Simulation summary

When Mg3Zn5O8 [Imm2] (-0.75% biaxial strain in the (010) plane) is calculated with PBE, the hole eff. mass (directional harmonic avg.) is 0.883 m_e, the strain energy is 1.007 meV atom⁻¹ and the mean in-plane stress (negative in compression) is -1.530 GPa. We ran PBEsol on Ba1 O6 Sr1 Zr2 [Amm2, orthorhombic] (+3% shear strain between [010] and [001]) (remark: doubtful) and found that its hole eff. mass (directional harmonic avg.) is 1.488 m_e.